DFT results

Li2O3Ta(010) surface (No. 12), 13.2 Å thick by PBEsol => valence band maximum below the vacuum level 3.51 eV
IrLu5O12Sc (No. 1) by r2SCAN => mean atomic volume 12.5 Å^3/atom
Al3Pd (No. 62), substitutional Ge on the Al site (9-fold site), 1 in every 24 substituted by r2SCAN+SOC (remark: doubtful: it includes the strain energy of another functional's geometry) => energy of substitution 0.65 eV
Al12Fe3Ru (No. 38) by PBEsol => E_f -0.37 eV/atom
B4La3(100) surface (No. 71), 7.9 Å thick by PBEsol => surface energy per unit area 1.72 J m⁻²
Ag8Ga2Sb (No. 12) by PBEsol => E_f -0.01 eV/atom
O5Sc2Ti (No. 36), substitutional Hf on the Sc site (site 1 of 2), 1 in every 12 substituted by r2SCAN+rVV10 => energy of substitution 0.71 eV
Ag2TaNbO6 (P4/mmm) by evGW0@r2SCAN => theoretical energy gap 2.80 eV